Q: What does DFT (r2SCAN) give for metastable Al-terminated θ-CuAl2(001)/Ta-terminated WC-type TaN(0001) coincidence interface with Cl substituting for Cu (area per solute 1.08 nm², supercell with 3:15 surface cells, rotation angle 15°, in-plane strains in TaN of 0.1% and -3.7%) (remark: not checked against measurements; an idealized interface, with no sites tried inside the TaN; the clean interface may be only metastable; may depend strongly on the coverage; the fracture surfaces are metastable; the host has moments that may be an artifact; the conductor would break within itself first)?
A: The free-surface segregation energy from its most stable form, off the lattice sites beside an empty Cu site, in bulk CuAl2 (negative if bound) (solute on the CuAl2 fracture surface) is -5.35 eV.

Q: What does DFT (r2SCAN) give for chlorine substituted for copper at the (112)[1-10] symmetrical tilt grain boundary in theta-CuAl2 (area per solute atom of 0.83 nm²) (remark: not checked against measurements; the fracture surfaces are metastable)?
A: The free-surface segregation energy from its most stable form, off the lattice sites beside an empty Cu site, in bulk CuAl2 (negative if bound) (solute at its most stable site on either fracture surface) is -4.65 eV.